Computed values

Compound  Space group  System  Method  Result
GdPd15Se31Cl  P1  -  HSE06  calculated Eg 0.70 eV
LiNb2O5  Cmcm  -  r2SCAN  shear modulus μ 50 GPa; Young's modulus (Y) 134 GPa
Na3CuNb4O12  P-1  (001) surface, on: cation  r2SCAN  CO adsorption energy at a metal or metalloid cation site -1.19 eV; H2O adsorption energy at a metal or metalloid cation site -0.50 eV; relative energy of adsorption ΔEad(CO) − ΔEad(H2O) at a surface metal or metalloid ion -0.68 eV
thorium rhodium arsenide (ThRh2As)  P21/c, No. 14  -  r²SCAN+rVV10  cell volume per atom 18.9 Å3/atom